First-principles data

compound & symmetry & case & functional & remark & result \\
\hline
AlB2-type TaB$_2$ & - & neutral oxygen at an interstitial site ($\mathrm{O_{i}}$), tantalum-rich, 24 atoms/cell & PBE & doubtful: it includes the strain energy of another functional's geometry & E$_f$ 2.5 eV \\
Hg2AsI & R3m & (11-20) surface, 4.5 Å film & PBEsol & - & E$_{vac}$ − E$_{VBM}$ 5.6 eV \\
ScBSO$_2$ & Cc, monoclinic & - & B3LYP & - & computed VBM–CBM gap 4.7 eV \\
CdHgSTe & R3m, rhombohedral & - & PET-OMat-S (machine-learned potential) & - & Voigt–Reuss–Hill shear modulus 9.48 GPa; Young's modulus (Voigt–Reuss–Hill average) 26.24 GPa; c$_{11}$ 56.80 GPa; c$_{12}$ 27.68 GPa; c$_{13}$ 25.41 GPa; c$_{33}$ 69.65 GPa \\
Hf$_3$S$_2$Se$_2$Te$_2$ & C2/m, monoclinic & 2D sheet, 2-layer stack & PBE+D3(BJ) & - & cleavage energy 0.4 J/m² \\
VMo$_3$Te$_4$S$_4$ & Pm, monoclinic & - & LDA & - & DOS within ~0.4 eV of E$_F$ 0.411 states/eV per atom \\
Al & Fm-3m & Sn substituting for Al, 1 in 27 & LDA & doubtful: it includes the strain energy of another functional's geometry & energy of substitution 0.9 eV \\
GaAl$_5$N$_6$ & Cm, monoclinic & neutral vacancy on the nitrogen sublattice ($\mathrm{V_{N}}$) (site 3 of 6), 36 atoms per supercell & r²SCAN & - & cell spin magnetic moment 1 μB; maximum local spin moment 0.046 μB \\
MgCd2ZnTe4 & I-4 & - & PET-OMat-S (machine-learned potential) & - & V/N 34 A^3/atom \\
(0001) SiGe surface & P$\bar{6}$m2, hexagonal & hydrogen-terminated film, 6.5 Å thick & HSE06@PBE & - & CBM depth below vacuum 3.2 eV \\
AlGa$_3$P$_3$As & Amm2, orthorhombic & - & PBEsol0 & - & computed VBM–CBM gap 2.6 eV \\
zincblende WC & - & - & PBEsol & - & DOS within ~0.4 eV of E$_F$ 0.521 states/eV per atom \\